DFT results

r2SCAN+rVV10 with HSE06 band edges predicts that H in an interstitial position in MgHgCd2S4 in I-42m (growth conditions most conducive to defect formation) (remark: further charges may be stable) has an energy of defect formation with the Fermi level at the gap centre of 0.94 eV.
r2SCAN with HSE06 band edges predicts that an O self-interstitial in tetragonal PbTiO3 in P4mm (growth conditions most conducive to defect formation) (remark: further charges may be stable) has an energy of defect formation with the Fermi level at the gap centre of 1.85 eV.